First-principles data

BiCuTe2 [Pnma] / r2SCAN+D4 / modulus of elasticity in shear: 19 GPa / elastic modulus (E): 49 GPa
intermetallic Ba<sub>2</sub>Rh<sub>3</sub> [P-3m1, #164] / DFT (r2SCAN) / maximum atomic magnetic moment μ<sub>max</sub>: 0.41 μ_B / magnetisation μ<sub>0M</sub>: 0.13 T / absolute DOS spin polarization at E<sub>F</sub>: 60 % / min(E<sub>non</sub>-FM) − E<sub>FM</sub>: 7 meV per magnetic atom
Sc<sub>3</sub>SnO (scandium tin oxide) [Pm-3m, #221] / r2SCAN+rVV10 / ΔE<sub>f</sub>: -1.66 eV/atom
La<sub>3</sub>PdSb<sub>2</sub> (lanthanum palladium antimonide) [Pnma, #62] / DFT (r2SCAN) / ΔE<sub>f</sub>: -1.21 eV/atom